Mn2NiPt9 in P-3m1, biaxially strained by +2.4% in the (0001) plane by HSE06 (remark: doubtful) → ΔE vs. the undeformed cell 18.04 meV per atom, mean in-plane stress (negative in compression) 7.686 GPa
Tl2SiSe3 in P-1, biaxially strained by -2.4% in the (001) plane by PBEsol → theoretical smallest direct gap 1.270 eV
Ga3AlPAs3 in Pmm2 by optB86b-vdW → V/N 22.5 Å3/atom
HfWSe2Te2 in P3m1 by rVV10 → C33 49.39 GPa, C44 9.11 GPa, Poisson's ratio (Voigt–Reuss–Hill average) 0.333
ScGe2GaSeS4 in Cm by MACE-MPA-0 (machine-learned potential) → enthalpy of formation -0.68 eV atom⁻¹
MgYAu2Cd2 in P-3m1, biaxially strained by +1.5% in the (0001) plane by LDA → electronic DOS in a window of about ±0.2 eV centered on the Fermi energy 0.488 states/eV per atom, ΔE vs. the undeformed cell 6.512 meV per atom, mean in-plane stress (negative in compression) 3.286 GPa
Sb2O2S in Pnnm by r2SCAN → CBM effective mass 0.24 m_e
ZrGe2S5Te in Cm by HSE06 (remark: doubtful: it includes the strain energy of another functional's geometry) → enthalpy of formation -0.59 eV atom⁻¹
Au2Cu2TiS4 in I-42m by PBEsol → CBM effective mass 0.45 m_e
LaBiO2Se in P21/m, -3% [001] uniaxial strain by MACE-MPA-0 (machine-learned potential) → ΔE vs. the undeformed cell 5.617 meV per atom, σ (uniaxial, tension positive) -2.790 GPa
Sr3GeO in Pm-3m, fixed Ca3GeO cell by SOGGA (remark: without LO-TO splitting) → highest Γ-point phonon frequency 417 cm⁻¹
SnPtS4 in Imma by r2SCAN → ρ_calc 5.501 g/cm^3, mean nearest-neighbour (NN) spacing 2.426 Å, lattice parameter a 7.146 Å, cell length b 7.352 Å, c-axis lattice parameter 10.16 Å, mean S-site bond distance (CN = 3) 2.484 Å
Ag3NbSe2Te2 in Cmm2 by r2SCAN → enthalpy of formation -0.41 eV atom⁻¹
HfNb2Te6 in P-31m by rVV10 → electronic DOS in a window of about ±0.4 eV centered on the Fermi energy 0.626 states/eV per atom, Hill-averaged shear modulus GH 21.45 GPa, Hill-averaged Young's modulus 53.28 GPa, largest normal-mode wavenumber at the simulation cell's Brillouin-zone center 217.6 cm⁻¹, HfTe2–NbTe2 mixing energy (P-3m1 endmembers as reference) 22.27 meV per atom, Poisson's ratio (Voigt–Reuss–Hill average) 0.242
Cd3In2GaP3Se3 in Cm, biaxially strained by +0.8% in the (010) plane by PET-OMat-S (machine-learned potential) → V/N 27.2 Å3/atom
rhodium aluminide in P4/mmm by HSE03 → electronic DOS in a window of about ±0.2 eV centered on the Fermi energy 0.197 states/eV per atom, average band velocity magnitude at EF 6.704 10⁵ m/s